Crystal, Symmetry, Method, Formation energy [eV/atom]
Na6CTe, P-6m2, GGA-PBEsol, 0.21